Simulation summary

* Sr2AlH7 in C2/c, monoclinic: r²SCAN shifted to the HSE06 gap refractive index n for 589 nm light polarised at 14° to the c axis 1.99, n (E ∥ b, λ = 589 nm) 2.01, refractive index for 589 nm light polarised at an angle of 11° to the a-axis 2.03